Simulation summary

Crystal	Case	Method	Remark	Result
gaseous RhCp(CO)(PF3)	name: carbonyl(cyclopentadienyl)(trifluorophosphine)rhodium	ωB97M-V//ωB97X-D3(BJ)	-	contribution of rhodium 4d atomic orbitals to the molecular orbital holding the excess electron in the relaxed anion 36 %; contribution of carbon 2p atomic orbitals to the molecular orbital holding the excess electron in the relaxed anion 33 %; contribution of phosphorus 3s atomic orbitals to the molecular orbital holding the excess electron in the relaxed anion 9 %; contribution of carbon 2s atomic orbitals to the molecular orbital holding the excess electron in the relaxed anion 6 %; contribution of oxygen 2p atomic orbitals to the molecular orbital holding the excess electron in the relaxed anion 4 %; excess-electron orbital weight outside the occupied free-atom shells (relaxed anion) 6 %
Ge(GeH3)2F-H oxidation at the Ge-H bond (Ge cluster model, oxidant: HO2⁻, solvent: water)	3 further explicit waters, etchant at 1 mol/L, multistep oxidation	ωB97M-V/C-PCM//B3LYP-D4	this method missed its lab check; probably too high, as this functional overestimates saddles with a long O-O bond; ωB97M-V's barriers for Ge and SiGe are far above those from measured etch rates	ΔG‡(25 °C, largest rise from reactants or any earlier minimum) 123.3 kJ/mol; log10 of the per-bond transition state theory rate in s⁻¹ at 25 °C in 1 M etchant -8.8
substitutional N on the O site in amorphous Ga-Zn-O (Ga:Zn = 5:1)	at an O site originally bonded to Ga at 1.83 Å, Ga at 1.86 Å, Ga at 1.93 Å	DFT (r2SCAN)	a learned potential made the glass; not checked against measurements, and a related check on crystals missed; one site in one model; includes a lasting rearrangement of the glass	incorporation energy of ½N2 into the O vacancy (initial charge 0, final charge -1, Fermi energy at the CBM, negative if exothermic) -0.94 eV; incorporation energy of ½N2 into the O vacancy (initial charge +2, final charge -1, Fermi energy at the CBM, negative if exothermic) -2.67 eV
thermal ALD of Mo on Mo(110) from MoO2F2, then H2	doses: 10 Pa for 2 s then 100 Pa for 10 s, with 5 s purges	a mean-field microkinetic model on rev-vdW-DF2 (worse than guessing on published processes)	this model missed its lab check; saturation is unsure, as dense layers rebuild the surface; no growth of Mo; that may be false, as this functional puts deposition too far uphill	net Mo growth per cycle at 100 °C 0.00 atoms/nm²; net Mo growth per cycle at 200 °C 0.00 atoms/nm²; net Mo growth per cycle at 400 °C 0.00 atoms/nm²
perovskite SrTiO3 with 1 N and 1 F both substituting for O per 8 formula units	lowest arrangement found, stress-free, space group P1, pseudocubic axes a ≤ b ≤ c, single domain at 0 K and fixed strain	DFT (LDA)	the same calculation in r2SCAN+rVV10 missed its lab check; a very soft mode makes the permittivity uncertain along one axis; functionals disagree on how polar it is; the cell is polar, so this may be a frozen ferroelectric's response; its symmetry isn't settled; omits the quantum motion that keeps real SrTiO3 non-polar	isotropic average of the static dielectric tensor 258; static k-value in the a direction 239; b-axis static k value 257; static εr along c 278
an isolated pair of neutral K and Zn atoms	lowest electronic state found, the interaction energy over the bare nuclei's repulsion	scalar-relativistic r2SCAN	not checked against measurements	screening function of the repulsive pair potential at 0.2 Å 0.259; screening function of the repulsive pair potential at 0.25 Å 0.199; screening function of the repulsive pair potential at 0.3 Å 0.153; screening function of the repulsive pair potential at 0.35 Å 0.121; screening function of the repulsive pair potential at 0.4 Å 0.0981; screening function of the repulsive pair potential at 0.45 Å 0.0810
wurtzite Al0.75Sc0.25N with 8.33% Ga on the cation sublattice	(0001) film at +3% biaxial strain, one quasi-random Al32Sc12Ga4N48 cell, uniform polarization reversal through the layered hexagonal structure	DFT (PBEsol)	the same calculation in r2SCAN+rVV10 missed its lab check; real films switch at far lower fields	intrinsic switching field from the maximum slope of the energy path, forward 12.1 MV/cm; ideal coercive field from the steepest point of the switching energy profile, backward 11.5 MV/cm
m-ZrO2 (010) slab in vacuum (P21/c, 6 cation layers)	with 1 NH3 taken up on each face per 27 Å² cell	PBEsol on r2SCAN+rVV10 geometries	not checked against measurements	surface formation energy (mean of both faces, relative to the crystal and free NH3 at 0 K) 0.90 J/m²; relative energy (references: bulk monoclinic P21/c and free NH3, 0 K) 251.3 meV per cation; adsorption energy per NH3 relative to the bare film (negative if favorable) -0.719 eV
H-passivated Si(100)-2×1 with each dimer atom bonded to one H	reaction Si-H* + RuCp2 → Si-Ru(C5H5)* + CpH (RuCp2 = bis(cyclopentadienyl)ruthenium), 1.18 nm² cell, gas at 10 Pa	transition-state theory on optB88-vdW//r2SCAN+rVV10	r2SCAN+rVV10 missed its lab check on sticking probabilities	log10 of net reaction events per site per second at 150 °C, disregarding competing reactions -14.4; log10 of net reaction events per site per second at 250 °C, disregarding competing reactions -10.8; log10 of net reaction events per site per second at 350 °C, disregarding competing reactions -8.6; log10 of net reaction events per site per second at 450 °C, disregarding competing reactions -7.2
clean C54 TiSi2(001) surface	C atom (bonded to H and 2 C; 3.3 Å above the adsorbate-free surface's top heavy atom) of intact adsorbed pyridine, coverage 0.64 per nm²	PBEsol ΔSCF on r2SCAN+rVV10 geometries	not checked against measurements; the thin slab distorts; the surface is metastable, as it has a lower form	core-level C 1s binding-energy shift (relative to C bonded to H and 2 C in gaseous pyridine, 1.39 and 1.39 Å from its heavy neighbours, after adding the adsorbate-free surface's work function) -2.61 eV
polar orthorhombic ZrO2 (space group 29) with a cation-site Ge fraction of 6.25%	clamped to the polar phase's (001) plane at -1% biaxial strain, in its own lowest orientation, one quasi-random Zr30Ge2O64 cell	HSE06 on r2SCAN+rVV10 geometries	not checked against measurements	calculated band gap (counting any defect levels) 5.41 eV
bare Co(0001)	band of the in-plane vibration of H bonded to three Co (the higher in wavenumber of 2 such; one mode per cell) at the reacting site after the step EtSH → SEt* + H* (EtSH dissociates at a bond to H), 0.8 nm² cell	DFT (PBEsol)	such values missed their lab check in r2SCAN+rVV10; the product may have lower forms	harmonic vibrational frequency 931 cm^-1